DFT results

compound & symmetry & system & theory & remark & result \\
\hline
stannite Cu2CdSiTe4 & I-42m & Se substituting for Te, 1 in 16 & DFT-r2SCAN & - & length of lattice vector a 6.126 Å; lattice parameter c 11.78 Å; mean dopant-site bond length (CN = 4) 2.495 Å; change in cell volume per atom -1.323 % \\
Ga6AlAsSb6 & Imm2 & Te substituting for Sb (site 3 of 3), 1 in 12 & DFT-r2SCAN & doubtful & substitution energy 0.5 eV \\